Q: What does r2SCAN + T-matrix give for hafnium incorporated on the silicon sublattice (Hf_Si) in 4H-SiC [P63mc] (4H polytype, quasi-cubic (k) Si site, neutral) (remark: not checked against measurements)?
A: The lowest-lying phonon scattering resonance frequency, phase-shift derived, sharp or broad is 3.3 THz.

Q: What does transition-state theory on RPBE with PBEsol's prefactor give for an individual Cl atom on the (10-10) surface of Ru (remark: the same calculation in r2SCAN+rVV10 missed its lab check on barriers; the slab's magnetism may be an artefact)?
A: The jump rate per path along the easiest diffusion direction at 25 °C is 9400 s⁻¹, the jump rate per path along the easiest diffusion direction at 100 °C is 470000 s⁻¹, the jump rate per path along the easiest diffusion direction at 250 °C is 4e+07 s⁻¹ and the jump rate per path along the easiest diffusion direction at 400 °C is 4.8e+08 s⁻¹.

Q: What does HSE06 hybrid DFT give for a Ga dangling bond with three N back-bonds plus an added O atom near the interface between Si3N4 and the polar faces of GaN (0.6 Å into the GaN from interface 1, the Ga face, (0001), of GaN against Si3N4) (remark: one site in one model; the passivant also bonds to other atoms; the defect moves or rebonds away from this site)?
A: The net spin magnetic moment in charge state 0 is 1 Bohr magnetons, the shortest bond length of the O atom, to Si, charge state 0 is 1.610 angstrom, the intrinsic atomic orbital (IAO) partial charge of O in charge state 0 is -0.88 e and the maximum Hirshfeld spin moment on a single atom (N), charge state 0 is 0.39 Bohr magnetons.

Task: estimate the HSE06 on r2SCAN geometries result for a Ga atom (bonded to 5 O; 3.93 Å from the defect) at an O vacancy holding one H (charge -1; as H on metal; the missing O was bonded to 2 In and 1 Ga; nearest metals Zn at 1.6 Å, Ga at 1.7 Å, In at 2.3 Å, In at 2.5 Å and In at 3.7 Å) in amorphous In-Ga-Zn-O (In:Ga:Zn = 1:2:1) (remark: such values missed their lab check; a learned potential made the glass; metals trap two of the electrons, and in HSE06 such forms are almost never as stable as charge +1; the sign means little, as η is near 1).
Answer: ⁷¹Ga quadrupole coupling C_Q (eQV_zz/h) 18.6 MHz

Task: estimate the PBEsol on HSE06 geometries result for N on O's site next to P on Si's site in HfSiO4 [I41/amd] (charge +1, spin 1/2, about Cs symmetry, nucleus: Hf with 7 O at 2.11 to 2.42 Å and 1 N at 2.32 Å, 2.32 Å from the atom with the most spin).
Answer: local spin population from Voronoi analysis -0.010 electrons

Task: estimate the HSE06 on r2SCAN geometries result for the nearest metal to an H on metal at an O vacancy holding one H (charge +1) in Ga-Zn-O in the amorphous phase (Ga:Zn at. ratio 5:1) (remark: such values missed their lab check; a learned potential made the glass; some sites include a lasting rearrangement of the glass).
Answer: ⁷¹Ga nuclear quadrupole coupling constant C_Q (mean absolute value, 24 sites with Ga in that position) 21.7 MHz, ⁷¹Ga nuclear quadrupole coupling constant C_Q (smallest absolute value, 24 sites with Ga in that position) 8.8 MHz, maximum magnitude of C_Q(⁷¹Ga) over 24 such Ga sites 32.6 MHz and 1σ width of the distribution of ⁷¹Ga quadrupolar coupling magnitudes C_Q over 24 sites where that atom is gallium 6.3 MHz

Task: estimate the r2SCAN on r2SCAN+rVV10 geometries result for a surface O atom (bonded to 2 Al; 4.9 Å below the adsorbate-free surface's top heavy atom) beside reacted Mo(NtBu)2(NMe2)2 (turned into C12H31MoN4 (with H from the slab, on O)) on amorphous Al2O3 surface with OH at an areal density of 7.2 nm⁻² (coverage 0.45 per nm²) (remark: one small patch, and a learned potential made the glass; the surface is metastable, as it has a lower form; other products may be lower).
Answer: Q_Bader of O (ground state) -1.64 e and Bader charge on core-ionised O, counting the hole's positive charge -0.91 e

Task: estimate the HSE06 hybrid DFT result for wurtzite AlN with 8.33% Fe on the cation sublattice (stress-free, one quasi-random Al44Fe4N48 cell).
Answer: c-axis longitudinal speed of sound under open-circuit conditions 10.68 km/s

Q: What does r2SCAN+rVV10 give for O-deficient orthorhombic Pca2_1 ZrO2 with uncompensated vacancies on 1.56% of the O sites ((111) film at -2% biaxial strain, Zr32O63 cell, uniform polarization reversal with oxygen crossing the cation planes, through Pbcm)?
A: The average anion displacement relative to the cations is 0.650 angstrom and the mean effective charge of an anion over its switching displacement is -2.02 e.

Q: What does r2SCAN molecular dynamics give for one impact of a neutral 25 eV Ar atom on Si(111), with one H on each top Si atom, after 7.8 exchanges per nm² of H for F (incident along the normal, on a line that passes 1.72 Å from F 1.6 Å above the top and 1.72 Å from Si at the top, slab at 0 K, depths below the host's highest atom, negative above it) (remark: the slab is thin for this impact; one trajectory, not a mean)?
A: The projectile depth d(t = 1.2 fs) is -4.33 angstrom, the projectile depth d(t = 7.1 fs) is -3.68 angstrom, the projectile depth d(t = 13 fs) is -3.03 angstrom, the projectile depth d(t = 19.1 fs) is -2.38 angstrom, the projectile depth d(t = 25.5 fs) is -1.74 angstrom and the projectile depth d(t = 32.4 fs) is -1.11 angstrom.

Q: What does PBEsol on rescaled r2SCAN geometries give for a free-standing [10-10] NW (diameter 1.03 nm) of intermetallic Pd2Al3 [P-3m1] (38 atoms per repeat, as Al22Pd16) (remark: this method missed its lab check on elements' work functions)?
A: The WF is 4.39 eV.

Q: What does r2SCAN meta-GGA give for an O atom (bonded to 1 In and 2 Ga; 2.64 Å from the defect) at interstitial H (charge -1; as H on metal; nearest metals Ga at 1.7 Å, Ga at 1.9 Å, In at 3.3 Å, Ga at 3.4 Å and Ga at 3.4 Å) in amorphous In-Ga oxide (In:Ga = 1:2) (remark: not checked against measurements; a learned potential made the glass; usually not the lowest form at this charge; without the cell's charged background, about 0.2 eV higher per unit of positive charge; with the core hole its sign may differ)?
A: The initial-state O 1s binding energy relative to the average for oxygen in the defect-free film is -0.40 eV and the initial-state O 1s core-level shift (CLS) from the same atom's binding energy in the pristine structure is -0.20 eV.

Task: estimate the HSE06 hybrid DFT result for carbon substituted for silicon near the interface of Al2O3 with the (0001) face of 4H-SiC (1.0 Å into the 4H-SiC from interface 1, the Si face, (0001), of 4H-SiC against Al2O3, at a site bonded to 3 C + 1 O) (remark: one site in one model; one charge is only metastable; includes a wider rearrangement of the stack; this method missed its lab check; includes rebonding).
Answer: vertical charge transition level (charge +1 to 0) above the valence-band maximum of 4H-SiC 1.61 eV, E(q = 0, geometry of q = +1) − E(q = 0, relaxed geometry) 1.90 eV and configuration coordinate displacement ΔQ for the +1/0 transition 11.5 amu^½ Å

Task: estimate the HSE06 on r2SCAN geometries result for oxygen-doped germanium (Fd-3m) with a substitutional dopant concentration of 6.8×10²⁰ cm⁻³ (1.56 at.%) (periodic array of neutral dopants, at the undoped r2SCAN lattice, site symmetry mm2, no spin-orbit coupling, conduction band edge taken at L) (remark: not checked against measurements; another form is close in energy, and other methods may prefer it).
Answer: ΔE_C on doping, lowest sublevel of the split edge -0.136 eV, CB-edge spectral weight in the lowest split level 25 %, ΔE_C on doping, 2nd-lowest sublevel of the split edge -0.001 eV, spectral weight of the second-lowest sublevel of the split CBM 9 %, doping-induced shift of the third-lowest CBM sublevel 0.066 eV and percentage spectral weight of the third-lowest split CBM level 24 %

Task: estimate the r2SCAN on PBEsol geometries result for randomly placed V atoms on Ti sites in TiSi2 [Fddd] (2.9 per 100 lattice sites, or 9% of the Ti sites).
Answer: approximate relative contribution of titanium to the PDOS at E_F 74 %, approximate relative contribution of silicon to the PDOS at E_F 17 % and approximate relative contribution of vanadium to the PDOS at E_F 9 %

Q: What does r2SCAN meta-GGA give for an In atom (with a share of the trapped electrons; neighbours O at 2.13, 2.15 and 2.23 Å; nearest metal In at 2.89 Å; 2.62 Å from the defect) at interstitial H (charge -1; as a hydroxyl; nearest metals In at 2.6 Å, In at 2.7 Å, In at 2.7 Å, In at 2.7 Å and In at 2.7 Å) in amorphous In-Ga-Zn-O (In:Ga:Zn = 4:1:1) (remark: not checked against measurements; a learned potential made the glass; the structure isn't a minimum in HSE06; it may ionize in a larger cell; metals trap two of the electrons, and in HSE06 such forms are almost never as stable as charge +1; without the cell's charged background, about 0.2 eV higher per unit of positive charge; with the core hole its sign may differ)?
A: The initial-state In 1s binding energy relative to the average for indium in the defect-free film is 0.66 eV and the initial-state In 1s core-level shift (CLS) from the same atom's binding energy in the pristine structure is 0.05 eV.

Q: What does r2SCAN+rVV10 give for the reaction Si-O + NH3 → Si-NH2 + H-O of one molecule with one Si-O bond in amorphous Hf2Si2O5N2 (mean over 3 typical bonds) (remark: this method missed its lab check on reaction energies; a learned potential made the glass; the search is unsure in glasses with a metal; at some sites it includes a lasting rearrangement of the glass)?
A: The overall reaction energy from the free gas molecule and guest-free glass to the product (negative if downhill) is 0.93 eV.

Q: What does PBEsol on r2SCAN geometries give for platinum diffusion via vacancies in niobium silicide (NbSi2) [P6222] (on Si's site, paired with a vacancy of Si) (remark: not checked against measurements)?
A: The binding energy of the solute–vacancy pair (positive values mean binding) is 0.32 eV.

Q: What does r2SCAN+rVV10//rev-vdW-DF2 give for the reaction Ni(dmap)2(g) + Al(CH3CH(CH2)CH3)3(g) → NiAl(s) + 2 CH3N(CH3)CH2C(CH3)O(g) + 3 CH3C(CH2)CH3(g) + 5/2 H2(g) (dmap: 1-dimethylamino-2-propoxide) (remark: this method missed its lab check, putting depositions too far uphill)?
A: The reaction energy (electronic) is 2.39 eV, the reaction free energy at 200 °C with each gas at 1 bar is -2.72 eV, the reaction free energy at 300 °C with each gas at 1 bar is -3.62 eV and the reaction free energy at 400 °C with each gas at 1 bar is -4.53 eV.

Q: What does PBEsol (partly with r2SCAN force constants) + T-matrix and Boltzmann transport give for an iron interstitial (Fe_i) in wurtzite GaN [P63mc] (charge +3, 5 unpaired electrons, no free-carrier scattering, 1e20 defects/cm³, averaged over directions) (remark: the same calculation in r2SCAN missed its lab check on dopants that give free carriers; the defect's scattering is probably a little low; leaves out scattering by the defect's spin or reorientation)?
A: The κ_ph at 300 K for a 20 nm phonon-boundary scattering length is 13.2 W m-1 K-1, the κ_ph at 300 K for a 100 nm phonon-boundary scattering length is 25.1 W m-1 K-1 and the κ_ph at 300 K for a 1000 nm phonon-boundary scattering length is 47.1 W m-1 K-1.

Q: What does rev-vdW-DF2 on r2SCAN+rVV10 geometries give for one silicon atom on defect-free free-standing single-layer hexagonal BN (remark: r2SCAN+rVV10 missed the one such barrier measured; bonds of the sheet break open; the atom probably desorbs more easily than it passes; assumes that the spin changes freely; partly strain, at r2SCAN+rVV10's lattice constant)?
A: The through-sheet diffusion barrier measured from the landing position is 5.12 eV.

Q: What does r2SCAN meta-GGA give for a free-standing 0.57 nm thick (001) film of TaP [I41md] (4 atomic layers, unlike faces with the top one Ta-terminated, with 9 Cl atoms/nm² adsorbed in an ordered layer on the top face, 300 K, current along the more conductive in-plane <100> axis, by projection on atomic spheres)?
A: The G_ads/G_total (ballistic, adsorbed Cl) is 4.0 %, the G_layer/G_total (ballistic, layer 1 from the top, Ta) is 58.9 %, the G_layer/G_total (ballistic, layer 2 from the top, P) is 2.6 %, the G_layer/G_total (ballistic, layer 3 from the top, Ta) is 21.3 % and the G_layer/G_total (ballistic, layer 4 from the top, P) is 13.1 %.

Task: estimate the r2SCAN meta-GGA result for an In atom (with a share of the trapped electrons; neighbours O at 2.14, 2.15 and 2.22 Å; nearest metal Zn at 2.69 Å; 3.23 Å from the defect) at an O vacancy holding one H (charge -1; as H on metal; the missing O was bonded to 2 In and 2 Zn; nearest metals Zn at 2.1 Å, Zn at 2.2 Å, In at 2.5 Å, In at 2.5 Å and In at 3.2 Å) in amorphous In-Zn oxide (In:Zn = 2:1) (remark: such values missed their lab check, which had only other elements; a learned potential made the glass; the structure isn't a minimum in HSE06; it may ionize in a larger cell; metals trap two of the electrons, and in HSE06 such forms are almost never as stable as charge +1; includes a lasting rearrangement of the glass).
Answer: ¹¹⁵In quadrupole coupling C_Q (eQV_zz/h) 222 MHz and asymmetry parameter η of the electric field gradient tensor 0.78

Q: What does PBEsol on rescaled r2SCAN geometries give for a free-standing 1.86 nm thick (110) film of CoSi [P213] (36 atomic layers, both faces Si-terminated and cut 0.58 Å above the next Co/Si layer) (remark: functionals differ widely on its moments)?
A: The electronic density of states at the Fermi energy, N(E_F) is 0.458 states/(eV atom).